Q: What does DFT (PBEsol) give for the (101) facet of Ga5VTi4 in No. 123 (slab thickness = 8.1 Å)?
A: The density of states N(E) averaged over approximately EF ± 0.2 eV is 0.999 states/eV per atom, the spin polarisation in the vicinity of the Fermi level is 0.47 % and the max. atomic spin moment ms is 0.491 Bohr magnetons.

Task: estimate the DFT (PBEsol) result for phosphorus at the nitrogen position in NaCl-type CeN (25% P doping).
Answer: max. atomic spin moment ms 0.271 Bohr magnetons, density of states N(E) averaged over approximately EF ± 0.4 eV 2.327 states/eV per atom and spin polarisation in the vicinity of the Fermi level 21.39 %

Q: What does r2SCAN meta-GGA give for the (010) facet of Ag2GeTe3 in No. 9 (slab thickness = 6.7 Å)?
A: The average nearest-neighbor distance is 2.624 Å, the slab thickness between the outermost nuclei is 5.227 Å and the shortest interatomic contact is 2.537 Å.

Task: estimate the PBEsol+DMFT result for Ni substituting for Fe in ScFeC2 in P4/nmm (1 in 8).
Answer: largest long-lived d-shell local moment in the paramagnetic state 0.738 Bohr magnetons and largest instantaneous d-shell moment m_inst 1.853 Bohr magnetons

Task: estimate the HSE06 hybrid DFT result for the (110) facet of ordered CoNiGe0.5Si1.5 in No. 42 (slab thickness = 6.6 Å).
Answer: computed energy band gap 0.00 eV

Q: What does DFT (PBEsol) give for the (11-20) surface of Hf2CoCuGe2 in P3m1 (8.1 Å film)?
A: The surface energy γ is 2.16 J/m2.

Task: estimate the HSE06 hybrid DFT result for the (001) surface of LiScSi2O6 in C2/c (10.1 Å film).
Answer: computed lowest direct band-gap energy E_dir 4.745 eV

Q: What does r2SCAN meta-GGA give for the (100) facet of Zr2Mn2CGe2 in No. 139 (slab thickness = 5.7 Å)?
A: The average nearest-neighbor distance is 2.288 Å, the slab thickness between the outermost nuclei is 4.212 Å and the shortest interatomic contact is 1.974 Å.

Q: What does r2SCAN meta-GGA give for the (010) facet of GaPd2Sr2 in No. 15 (slab thickness = 11.9 Å)?
A: The computed energy band gap is 0.00 eV.

Task: estimate the DFT (PBEsol) result for chromium at the aluminum position in AlMn2B2 MAB phase (1 out of 5).
Answer: ΔE_sub 1.12 eV

Q: What does DFT (PBEsol) give for lead at the silicon position (site 3 of 3) in ZnPd3Sr2Si4 in No. 21 (1 out of 12)?
A: The ΔE_sub is 0.48 eV.

Task: estimate the r2SCAN meta-GGA result for the (001) facet of Ni4Co in No. 87 (slab thickness = 6.9 Å).
Answer: magnetic moment per atom 0.97 μB/atom